Calculations on Li2TaVO6 (R3) (constrained to the Li2TaNbO6 lattice) with DFT-LDA yield a mean nearest-neighbour distance of 1.859 Å and an average V-site bond length (6 nearest neighbors) of 1.908 Å.
With DFT (PBEsol), we obtain for Fe2CoPd5 (P4/mmm) a mass density of 10.80 g cm⁻³, a mean nearest-neighbour distance of 2.652 Å, an a-axis lattice constant of 5.365 Å, a c-axis lattice parameter of 3.755 Å and an average Pd-site bond length (12 nearest neighbors) of 2.677 Å.
With PET-MAD-S 1.6+D3(BJ) (machine-learned potential), we obtain for Mg2SnGeN4 (Pc) ((100)-plane biaxial strain: -0.75%) a volume per atom of 12.6 Å³ per atom.
Calculations on La2Mn2O3Se2 (I4/mmm) (-2% uniaxial strain along [100]) with r2SCAN meta-GGA yield a volume per atom of 17.9 Å³ per atom.
Calculations on chromium nitride (I4/mmm) (pressurized to 5 GPa) with DFT (PBE) yield a net magnetization of 0.00 Bohr magnetons per atom.
Calculations on CdZn2Te3 (C2221) (+2.25% biaxial strain in the (100) plane) with DFT (PBE) yield an electron effective mass m* of 0.06 m₀.
Calculations on half-Heusler MgAuSn (F-43m) (at 4.5 GPa) with PET-MAD-S 1.6 (machine-learned potential) yield a lowest zone-centre optic mode frequency (negative when imaginary) of 148.1 cm⁻¹.
Calculations on BaSrZr2O6 (Imm2) with DFT (PBEsol) yield a volume per atom of 14.2 Å³ per atom.